First-principles data

The reaction [C4H4N]* + HfCp(NMe2)3 → NMe2* + [C4H4N]Hf(C5H5)(NMe2)2 (HfCp(NMe2)3 = (cyclopentadienyl)tris(dimethylamido)hafnium) at a full inhibitor layer of pyrrole (bound by pyrrole + OH* → C4H4N* + H2O; 3.3 per nm²) on non-crystalline HfO2 with 6.7 surface OH groups per square nanometer (cell footprint 1.19 nm², gas pressure set to 10 Pa) was studied in transition-state theory on r2SCAN+rVV10 (remark: not checked against measurements; one patch of a glass that a learned potential made; with estimated vibrations), where its Arrhenius activation energy of desorption of the gaseous product (250 °C) equals 1.05 eV, its log10 of the prefactor of desorption of the gaseous product in s⁻¹ (250 °C) equals 21.2 and its log10 of the rate constant of desorption of the gaseous product in s⁻¹ (250 °C) equals 11.1.
The reaction O-H* + MoO2Br2 → O-MoO2Br* + HBr on methylated amorphous SiO2 (a model of SiOCH), with 2.8 Si-CH3 and 1.4 OH per nm² (1.45 nm² cell, gas at 10 Pa) was studied in transition-state theory on rev-vdW-DF2//r2SCAN+rVV10 (remark: not checked against measurements; one patch of a glass that a learned potential made; the slab may have a lower form), where its Arrhenius activation energy of desorption of the gaseous product (250 °C) equals 0.22 eV and its log10 of the rate constant of desorption of the gaseous product in s⁻¹ (250 °C) equals 12.6.
The reaction N-H* + Hf(NMe2)4 → N-Hf(NMe2)3* + HNMe2 (Hf(NMe2)4 = tetrakis(dimethylamido)hafnium) on amorphous Si3N4 with F and NH surface densities of 4.3 and 4.3 nm⁻², respectively (cell footprint 1.16 nm², gas pressure set to 10 Pa) was studied in transition-state theory on rev-vdW-DF2//r2SCAN+rVV10 (remark: not checked against measurements; its edge-sharing tetrahedra may be unusually reactive; one patch of a glass that a learned potential made; the slab has a lower form; with estimated vibrations), where its Arrhenius activation energy of desorption of the gaseous product (250 °C) equals 0.74 eV and its log10 of the rate constant of desorption of the gaseous product in s⁻¹ (250 °C) equals 10.4.
The reaction C6H5S* + H* → PhSH at a full inhibitor layer of benzenethiol (bound by PhSH + OH* → C6H5S* + H2O; 2.7 per nm²) on amorphous Al2O3 with 7.2 OH per nm² (1.11 nm² cell) was studied in transition-state theory on HSE06-D3(BJ)//r2SCAN+rVV10 (remark: r2SCAN+rVV10 missed its lab check on layers' densities and losses; one patch of a glass that a learned potential made; other bonds change too; the reference surface relaxed to a lower form; the slab has a lower form), where its Arrhenius activation energy of desorption of the gaseous product (250 °C) equals 0.80 eV and its log10 of the rate constant of desorption of the gaseous product in s⁻¹ (250 °C) equals 9.7.